Computed values

r²SCAN gives LaKF4 (space group P4/mmm) an electronic contribution to the dielectric constant from r2SCAN of 2.22.